{"formula": "amorphous SiO₂ surface bearing 4.1 OH groups per nm²", "case": "reaction O-H* + Hf(NMe2)4 → O-Hf(NMe2)3* + HNMe2 (Hf(NMe2)4 = tetrakis(dimethylamido)hafnium) at a full inhibitor layer of (dimethylamino)dimethyl(octyl)silane (bound by SiMe2(nOct)(NMe2) + H* → SiC10H23* + C2H7N; 2.8 per nm²), 1.45 nm² surface unit cell", "xc": "r2SCAN+rVV10", "remark": "an unconfirmed saddle; one patch of a glass that a learned potential made; the slab has a lower form", "Bader charge of the reacting O atom at the transition state [e]": -1.59, "Bader charge of the reacting H atom at the transition state [e]": 0.43, "Bader charge of the reacting Hf atom at the transition state [e]": 2.45, "Bader charge of the reacting N atom at the transition state [e]": -1.17}